compound & symmetry & theory & result \\
\hline
Sr2ZnAs2 & P3m1 & vdW-DF-cx & C44 9.31 GPa; Poisson's ratio νH in the Hill approximation 0.320; polycrystalline longitudinal elastic wave velocity vl 3.706 km s⁻¹; transverse sound velocity vt of the polycrystalline aggregate 1.906 km s⁻¹; elastic Debye temperature θD 207.5 K \\
LaTi2SnC & P4/mmm & PET-OMat-S (machine-learned potential) & cell volume per atom 20.0 Å³/atom \\